Formula  Symmetry  Case  Method  Remark  Result
alpha-Al2O3  -  Hf–Hf defect pair (Hf_{Al}–Hf_{Al}), charge 0, spin 1, about Ci symmetry, nucleus: O with 3 Al at 1.84 to 2.11 Å and 1 Hf at 2.11 Å, 2.11 Å from the atom with the most spin, mean of 2 alike  PBEsol on HSE06 geometries  the ground state is unsure  ¹⁷O Fermi contact term -0.97 MHz; ¹⁷O dipolar hyperfine coupling T (A∥ = a_iso + 2T) -2.16 MHz; ¹⁷O CQ 2.53 MHz; local spin population from Voronoi analysis 0.054 electrons
o-HfO2  #29  N–N defect pair (N_{O}–N_{O}), charge -1, spin 1/2, on the O site with 3 Hf at a mean 2.10 Å and the O site with 4 Hf at a mean 2.18 Å, about C1 symmetry, nucleus: O with 4 Hf at 2.12 to 2.26 Å, 2.8 Å from the atom with the most spin  r²SCAN on HSE06 geometries  this charge is never the stable one; the electron may be partly the host's own; in a test radical the isotropic part was over 25% off the all-electron value  ¹⁷O Fermi contact term -9.92 MHz; ¹⁷O dipolar hyperfine coupling T (A∥ = a_iso + 2T) -4.57 MHz
monoclinic ZrO2  P21/c  Al on Zr's site next to Si on Zr's site, charge 0, spin 1/2, about C1 symmetry, nucleus: O with 4 Zr at 2.14 to 2.36 Å, 2.51 Å from the atom with the most spin  DD-PBE0 on HSE06 geometries  a lower, rearranged state exists  ¹⁷O Fermi contact term -12.5 MHz; ¹⁷O dipolar hyperfine coupling T (A∥ = a_iso + 2T) -6.50 MHz; ¹⁷O CQ -0.84 MHz; local spin population from Voronoi analysis 0.037 electrons